Calculated properties

[r²SCAN] Fe₂Co₄B₃ [I4/mcm]: density = 7.99 g/cm³, E_compound − E_competing phases = 59 meV/atom, cohesive energy = 5.40 eV per atom, Fermi-level density of states = 0.57 per eV per atom
[r²SCAN] NaFeAs [P4/nmm]: density = 4.51 g/cm³, E_compound − E_competing phases = -63 meV/atom, cohesive energy = 3.28 eV per atom
[r2SCAN+U] MnMo₂O₄ [Fd3̄m]: magnetic moment = 0.0 μB per atom
[r2SCAN+rVV10] ZnSi(OH)₆ [P1]: computed min. direct gap = 5.39 eV
[r2SCAN+U] La₂FeScO₆ [R3̄]: E_f = -3.4 eV per atom
[r²SCAN] Sc₃Ni₃Al₄ [Im3̄m]: magnetic moment = 0.0 μB per atom
[HSE06] Ag₃CuF₆ [I4/m]: E_f = -1.3 eV per atom
[r²SCAN] BaRh₂Zn₂B [P4/mmm]: modulus of rigidity (G) = 62 GPa, E = 149 GPa